Formula & Symmetry & Case & Functional & Remark & Result \\
\hline
zinc-blende GaP & F-43m & interstitial Ga, charge +1, atom: Ga with 4 Ga at 2.57 Å and 6 P at 2.75 to 2.76 Å, part of the defect & HSE06 ΔSCF on r2SCAN geometries & such values missed their lab check, which had only other elements & Ga 2p XPS chemical shift relative to the defect-free host 0.16 eV \\
Si solute at the Σ3 (112)[1$\bar{1}$0] STGB in fcc Rh & - & most stable site, one solute atom per 0.71 nm² & r2SCAN meta-GGA & - & shortest Si–Rh interatomic distance involving the solute 2.52 Å; Bader charge of the Si solute 0.73 e; Voronoi cell volume of the Si solute 13.0 Å^3 \\
layered hexagonal (held flat) Ga0.75Sc0.25N with compensating vacancies on 2.08% of the cation sites and compensating vacancies on 2.08% of the N sites & - & stress-free, one quasi-random Ga35Sc12N47 cell & HSE06 on r2SCAN+rVV10 geometries & this method missed its lab check & calculated bandgap (counting any defect levels) 1.69 eV \\
gaseous BBr3 & - & name: boron tribromide & r2SCAN-D4//ωB97X-D3(BJ) & - & adiabatic ionisation energy 10.14 eV \\